Calculated properties

Task: estimate the PBEsol on HSE06 geometries result for a F_O-N_O pair in tetragonal ZrSiO₄ (space group I4₁/amd) (charge +1, spin 1/2, about Cs symmetry, nucleus: Zr with 6 O at 2.05 to 2.25 Å, 1 N at 2.30 Å and 1 F at 2.34 Å, 2.3 Å from the atom with the most spin) (remark: the isotropic part is numerically unsure by about 3 MHz; the isotropic part lacks core polarization).
Answer: ⁹¹Zr Fermi contact term A_iso 7.02 MHz

Q: What does hybrid DFT (HSE06) give for a Nb_Zr-Sr_Zr pair in monoclinic ZrO₂ (charge 0, spin 1/2, about C1 symmetry, nucleus: Zr with 7 O at 1.98 to 2.49 Å, 2.1 Å from the atom with the most spin) (remark: this charge is never the stable one; the isotropic part is numerically unsure by about 3 MHz; the isotropic part lacks core polarization)?
A: The ⁹¹Zr Fermi contact term A_iso is 15.2 MHz.